| Crystal | Symmetry | System | Method | Remark | Result |
|---|---|---|---|---|---|
| scandium aluminum indium selenide (Sc8AlIn3Se4) | R-3m | - | r2SCAN | - | volume 22.2 Å³/atom |
| Ti-In-Bi compound Ti5In2Bi | I4/mmm | (100) slab, 8.4 Å thick film | r2SCAN+rVV10 | - | work function 4.15 eV |
| In3Ga2Te3Se2 | I4/mmm | - | PET-OMat-S (machine-learned potential) | - | volume 27.3 Å³/atom |
| Ag-Cu-Al compound Ag2CuAl | P4mm | (110) slab, 4.3 Å thick film | PET-MAD-S 1.6 (machine-learned potential) | - | surface energy 1.16 J/m2 |
| Ta-V-W compound Ta2VW3 | P4/mmm | neutral interstitial O, periodic cell with 24 atoms | MS-B86bl | - | density of states within about 0.4 eV of the Fermi level 0.590 states/eV per atom |
| La-Ag-Zn compound La5Ag2Zn | I4/mcm | neutral vacancy on the Zn sublattice, 32-atom simulation cell, with respect to the elemental phases | PET-OMat-S (machine-learned potential) | - | formation energy 1.23 eV |
| Fe-Co-Ni compound FeCo3Ni3 | R3m | - | PBEsol | - | magnetic moment 1.30 μB/atom |
| Ba2SrNBi | P2/m | Si on the Bi site, 1-in-6 replacement | HSE06 | doubtful | net spin moment of the cell 0.498 μB; largest spin moment on one atom 0.269 μB |
| La-Pt-In compound LaPtIn3 | I4mm | Sn on the In site (9-fold site), 1-in-15 replacement | PBEsol | - | density of states within about 0.4 eV of the Fermi level 0.465 states/eV per atom |
| Ti-Mo compound TiMo3 | P21/m | (010) slab, 6.6 Å thick film | r2SCAN | - | theoretical band gap 0.00 eV |
| Mg-Zr-Pd-Cu compound MgZrPdCu | F-43m | (110) slab, 11.3 Å thick film | r2SCAN | - | work function 3.75 eV |
| Ba2N2At | C2/c | - | PBEsol | - | volume 26.8 Å³/atom |
| Sc-Ir-Co-Sn compound ScIrCoSn | F-43m | (110) slab, 8.9 Å thick film | HSE06 | - | density of states within about 0.2 eV of the Fermi level 0.248 states/eV per atom; spin polarisation near the Fermi level 29.24 %; largest spin moment on one atom 1.731 μB |
| nickel phosphide (NiP2) | Pnnm | Pt on the Ni site, 1-in-8 replacement | PET-OMat-S (machine-learned potential) | - | substitution energy -0.56 eV |
| Ga3AlN3P | Pm | As substituting for N (site 1 of 3), 1 in 12 | r2SCAN+D3(BJ) | - | substitution energy 2.31 eV |
| V2WRh | P4/mmm | Ru substituting for Rh, 1 in 8 | r2SCAN | - | lattice constant a 3.039 Å; lattice constant c 6.061 Å; mean distance from the doped site to its 8 nearest neighbours 2.634 Å; change in volume per atom -0.129 % |
| lithium oxide (Li2O) | - | (311) slab, ≈14 Å thick, Li → Ag substitution at the outermost Li sites | r2SCAN | - | theoretical band gap 1.26 eV |
| KAg2 | P63/mmc | Rb substituting for K, 1 in 12 | HSE06 | - | density of states within about 0.4 eV of the Fermi level 0.275 states/eV per atom |
| cadmium mercury sulfide (Cd2HgS3) | Cc | Zn on the Hg site, 1-in-6 replacement | HSE06 | - | theoretical widest gap near the Fermi level 1.649 eV; theoretical gap between filled and empty levels 1.649 eV |
| Y-Cu-Zn-Ga compound Y4CuZn2Ga | R-3m | (11-20) slab, 9.9 Å thick film | MACE-MPA-0 (machine-learned potential) | - | surface energy 1.01 J/m2 |
| Mg-In compound Mg7In2 | P-31m | neutral interstitial O, periodic cell with 27 atoms | r2SCAN | - | largest shift of a host atom 0.050 Å |
| Mg-Au-Ag compound Mg2AuAg | P4/mmm | Ca on the Mg site, 1-in-16 replacement | r2SCAN | - | density of states within about 0.4 eV of the Fermi level 0.281 states/eV per atom |
| Co5Pd4Ni3 | Cm | neutral Co-on-Pd antisite (next to 4 Co, 2 Ni and 6 Pd), 36-atom cell | PBEsol | - | density of states within about 0.4 eV of the Fermi level 1.136 states/eV per atom; spin polarisation near the Fermi level -68.75 %; net spin moment of the cell 38.34 μB; largest spin moment on one atom 1.875 μB |
| InSbTe3 | Pnma | ultrathin sheet, 2-layer-thick film | HISS | - | electron effective mass 0.31 m_e |
| Ba-Ag-In compound Ba4AgIn | P4/mmm | Pb on the Ag site, 1-in-4 replacement | r2SCAN | - | substitution energy -1.57 eV |
| In3P2As | Cc | (010) surface, 6.3 Å film | LDA | doubtful: it includes the strain energy of another functional's geometry | surface energy 0.76 J/m2 |
| rock-salt TiN | Fm-3m | - | vdW-DF3-opt2 | - | density of states within about 0.4 eV of the Fermi level 0.420 states/eV per atom |
| Pt-In compound Pt2In3 | P-3m1 | Cd on the In site (11-fold site), 1-in-18 replacement | HSE06 | - | density of states within about 0.4 eV of the Fermi level 0.205 states/eV per atom |
| La-Ni-Zn compound LaNi2Zn5 | - | (010) slab, ≈7-Å-thick layer with the outermost Zn substituted by Mg, indices in the ordered crystal's lattice basis | optB88-vdW | - | density of states within about 0.2 eV of the Fermi level 0.578 states/eV per atom |
| 6R-TaSe2 | R3m | Ru substituting for Ta (site 1 of 2), 1 in 8 | BEEF-vdW | doubtful: the cells may differ in a second way, such as a distortion that only some of them made, so their differences needn't come from the stated change | density of states within about 0.4 eV of the Fermi level 0.440 states/eV per atom |
| barium titanium selenide (Ba2TiSe4) | P21/m | neutral vacancy on the Se sublattice (site 2 of 3), periodic cell with 28 atoms | r2SCAN | - | net spin moment of the cell 2 μB; largest spin moment on one atom 1.141 μB |
| Fr2KAgF6 | Fm-3m | neutral F vacancy, 30-atom cell | r2SCAN+D4 | - | density of states within about 0.4 eV of the Fermi level 0.433 states/eV per atom |